When Rb₂AuCuTe₂ (#187) is calculated with HSE06 hybrid DFT, the calculated minimum direct energy gap is 0.337 eV.